{"formula": "the reaction CH* → C* + H* on Ru(10-15)", "xc": "r²SCAN+rVV10//rev-vdW-DF2", "remark": "not checked against measurements", "energy change of the surface reaction, each species adsorbed on its own [eV]": -0.07}
{"formula": "reaction MoO2(acac)2* → MoO2(CH3C(O)CC(CH3)O)(acac)* + H* on Mo(110)", "case": "acac: acetylacetonate", "xc": "optB88-vdW//rev-vdW-DF2", "remark": "this method puts whole depositions too far uphill; close to its periodic image, so may depend on the cell's size", "energy change of the surface reaction, each species adsorbed on its own [eV]": -0.97}